Computed values

crystal & symmetry & case & functional & remark & result \\
\hline
SiC & F-43m & Mg on Si's site at the C core of the 30° Shockley partial, Burgers vector 1/6⟨112⟩, line along ⟨110⟩, glide plane (111), core structure: glide set, with its core atoms paired along the line, one defect per 12.3 Å of line & HSE06 on r2SCAN geometries & not checked against measurements & thermodynamically stable defect charge state at the core, midgap Fermi level -1 e; ground-state charge of the defect in bulk material away from the dislocation, EF at the middle of the band gap -1 e; 0/-1 charge-state transition energy at the dislocation core, referenced to the bulk valence band edge 0.96 eV; -1/-2 charge-state transition energy at the dislocation core, referenced to the bulk valence band edge 1.84 eV; bulk defect level (+1/0) above Ev 0.48 eV; bulk defect level (0/-1) above Ev 0.80 eV \\
cubic BAs & F-43m & Ag interstitial & HSE06 hybrid DFT & a lower state may be missing; this method missed its lab check & highest thermodynamically stable charge state 1 e; lower limit of the stable charge states 0.00 e \\
hydroxylated bixbyite In2O3(111) surface with 3.4 bridging OH groups per nm² & - & O atom (in C2H3O2; bonded to C, and to In of the surface) of reacted acetic acid (split into C2H3O2 (on In) and H (on O)), areal coverage of 0.56 per square nanometer & r2SCAN on r2SCAN+rVV10 geometries & other products may be lower & ground-state Bader charge of O -1.28 e; Bader charge of O with the core hole (hole charge included) -0.74 e; Bader electrons gained by the adsorbate upon core-hole creation (overestimates the charge transfer) 0.18 \\
[Sn(C2O4)(OH)3(H2O)]⁻ dissolved in water & - & distorted octahedral, singlet, ligand bound by 2 carboxyl O; ligand, in any protonation state: oxalate & ωB97M-V/SMD//B3LYP-D4 with no outer waters & - & lowest Sn–O(carboxyl) Wiberg bond index 0.38; highest Sn–O(carboxyl) Wiberg bond order 0.39; WBI(Sn–OH) 0.61; WBI(Sn–OH₂) 0.25 \\
a single Au adatom on Al(111) under 3% of biaxial compression & - & - & transition-state theory on RPBE with r2SCAN+rVV10's prefactor & not checked against measurements; the prefactor is assumed, and may be tenfold off & exchange frequency per pathway with a surface atom at 25 °C 440 s⁻¹; exchange frequency per pathway with a surface atom at 100 °C 35000 s⁻¹; exchange frequency per pathway with a surface atom at 250 °C 5.2e+06 s⁻¹; exchange frequency per pathway with a surface atom at 400 °C 8.2e+07 s⁻¹ \\
RhAl & Pm-3m & Cu on Rh's site & RPBE on r2SCAN geometries & not checked against measurements & solution energy of Cu relative to bulk Cu and bulk Rh 1.99 eV \\
MgCp2 adsorbed on W(110), with half a layer of O in threefold hollows (2×1) & - & associative (non-dissociative) adsorption at 0.88 nm⁻² & vdW-DF2 & partly dissociated, with a bond stretched by over 18% & minimum Mg-O distance between adsorbate Mg and surface O 2.13 Å \\
one Si atom on free-standing monolayer h-BN with a four-atom hole (one N and its three neighbours) whose 6 rim atoms each carry one H & - & - & r2SCAN+rVV10 & r2SCAN+rVV10 missed the one such barrier measured & TS energy for crossing the sheet (free-atom reference) 0.35 eV; energy at the highest point of the path through the sheet, relative to an adatom on the pristine sheet 1.10 eV \\